DFT results

[r2SCAN] Y₂Au₃Zn (R3̄m): energy of formation = -0.62 eV/atom
[optB88-vdW] Pt₃S₂Se₄ (P3m1): energy of formation = -0.42 eV/atom
[PBEsol] HfZrSn₂S₈ (C2/m): energy of formation = -0.95 eV/atom
[SevenNet-0 (machine-learned potential)] Hf2ZrCu (P4/mmm): energy of formation = -0.11 eV/atom